4H-SiC (P63mc) with Ti on 6.25% of the Si sites (3.0×10²¹ cm⁻³), periodic array of neutral dopants, site beside 4 C (quasi-cubic), at the undoped r2SCAN lattice, site symmetry 3m, no spin-orbit coupling
functional: DFT (r2SCAN)
remark: not checked against measurements; another form is close in energy, and other methods may prefer it
doping-induced shift of the fourth-lowest split conduction-band-edge level: 0.267 eV
spectral weight of the fourth-lowest level into which the conduction band edge splits: 11 %

heavily Pb-doped 4H-SiC (P6_3mc) with 6.25% substitution on the C sublattice (3.0×10²¹ cm⁻³), r2SCAN cell dimensions of the dopant-free crystal, periodic neutral dopants, h site 4-fold coordinated by Si, local point group 3m, spin-orbit effects excluded
functional: HSE06 on r2SCAN geometries
remark: not checked against measurements; the structure may be peculiar to so small a cell; another form is close in energy, and other methods may prefer it; the doped cell is a semimetal; the conduction band edge is ill-defined
doping-induced shift of the fourth-lowest split conduction-band-edge level: 0.356 eV
spectral weight of the fourth-lowest level into which the conduction band edge splits: 12 %
shift on doping of the fifth-lowest level into which the conduction band edge splits: 0.676 eV
spectral weight of the fifth-lowest level into which the conduction band edge splits: 13 %

O-substituted 2H-WSe2 (P63/mmc, 6.25% of the Se sublattice, 2.0×10²¹ dopants/cm³), layered crystal in bulk form, neutral dopant superlattice, r2SCAN+rVV10 cell parameters of the undoped host, SOC excluded
functional: HSE06 on r2SCAN+rVV10 geometries
remark: not checked against measurements
doping-induced shift of the fourth-lowest split conduction-band-edge level: 0.298 eV
spectral weight of the fourth-lowest level into which the conduction band edge splits: 19 %